Computed values

When BaTiO3 (P4mm) is measured, the electron mass is 6.5 m_e. According to optB86b-vdW, tetragonal BaTiO3 (space group P4mm) has an electron band mass of 0.63 m0. According to PBE, Cd3SnS2Se2 (space group P3m1, #156) has an electron band mass of 0.23 m0. According to r2SCAN, TaVMoO8 (space group P1) (P1 order with 100% unlike pairs) (remark: doubtful: the cell's symmetry or starting geometry may have kept it from a lower structure) has an electron band mass of 0.80 m0. At the PBEsol level, Na4Br3Cl (space group Pm-3m) (at 0.5 GPa) shows an electron band mass of 0.32 m0. According to PBE+D3(BJ), ordered In0.25Ga0.75Se0.5S0.5 (space group P3m1, #156) (at a pressure of 1 GPa) has an electron band mass of 0.14 m0. At the SCAN level, ordered Sn0.5Si0.25Ge0.25SSe (space group C2, #5) shows an electron band mass of 0.35 m0. According to LDA, AlB2N3 (space group Cm, #8) (-2.4% (001) biaxial strain) has an electron band mass of 0.87 m0. At the BLYP level, α-V2O5 (space group Pmmn) (remark: doubtful: it relaxed to a cell whose proportions differ from the given one's by over 8%) shows an electron band mass of 3.29 m0. According to r2SCAN, Hf11VO24 (space group Pmm2, #25) has an electron band mass of 3.53 m0. At the WC level, LaTaO4 (space group P2/c, #13) (+1% strain along [001], no Poisson relaxation) shows an electron band mass of 1.60 m0. At the GLLB-SC level, ordered GeS0.5Te0.5 (space group Cm, #8) (-2% (001) biaxial strain) shows an electron band mass of 0.28 m0. According to PBE, InScAlN3 (space group P3m1) has an electron band mass of 0.25 m0. According to PBEsol, Hf3SnO8 (space group Pmm2) (-2% uniaxial strain along [100]) has an electron band mass of 0.44 m0. Experiment gives Si3N4 (amorphous) an electron mass of 0.5 m_e (film, approximate value). At the GFN1-xTB (tight binding) level, beta-Si3N4 shows an electron band mass of 1.25 m0. According to LDA+U, ordered Ge0.5Sn0.5O (space group P4mm, #99) (with the lattice vectors of CdSnO2) has an electron band mass of 0.47 m0. At the RPBE level, Mg2TiGeO6 (space group R3, #146) (remark: doubtful) shows an electron band mass of 2.35 m0. At the PBEsol level, Zn2As2O7 (space group C2/m, #12) (+1% (010) biaxial strain) shows an electron band mass of 0.27 m0. According to PBEsol, ordered PbZr0.5Hf0.5O3 (space group Pmm2, #25) (+1% (001) biaxial strain) has an electron band mass of 0.32 m0. According to PBE, AlGe2TaO6 (space group Fm-3m, #225) (at a pressure of 7.5 GPa) has an electron band mass of 0.27 m0. Measurements on unstrained ZnS (phase not stated) find an electron mass of 0.28 m_e (300 K). At the PBEsol level, ZnS (space group P3m1) (-1% biaxial strain in the (0001) plane) shows an electron band mass of 0.17 m0. At the optB86b-vdW+U level, ordered Ba0.5Sr0.5ZrO3 (space group Fm-3m, #225) shows an electron band mass of 0.49 m0. According to PBE, TaNb2VO10 (space group Pm) (at 6 GPa) has an electron band mass of 1.13 m0. At the SCAN level, Y2Sc5InN8 (space group C222) shows an electron band mass of 0.30 m0. At the PBE level, Rb4Si2GeCS2 (space group Cm, #8) (uniaxial [100] strain of +0.8%) shows an electron band mass of 0.25 m0.